Computed values

amorphous InGaZnO4 of low density (5.53 g/cm³), O atom (bonded to 1 In and 3 Zn; 2.46 Å from the defect) at an O vacancy holding one H (charge +1; as H on metal; the missing O was bonded to 1 Ga and 2 Zn; nearest metals Ga at 1.7 Å, Zn at 1.8 Å, Zn at 2.4 Å, Zn at 3.3 Å and Zn at 3.4 Å); HSE06 on r2SCAN geometries (remark: such values missed their lab check; a learned potential made the glass); quadrupole coupling C_Q of ¹⁷O -3.44 MHz
α-cristobalite SiO2(101) surface with 4.9 single silanol groups per nm², Cl atom (in Cl4Si2; bonded to Si; one of 4 alike) of the adsorbed product of the step O-Si(SiCl3)Cl2* + H → O-Si(SiCl3)Cl* + HCl (earlier: Si2Cl6 binds at O-H and loses Cl as HCl; SiCl3 = trichlorosilyl), θ = 0.61 nm⁻²; r2SCAN+rVV10 (remark: the product may have lower forms); bond length Cl-Si 2.04 Å; height above the adsorbate-free surface's top heavy atom 4.1 Å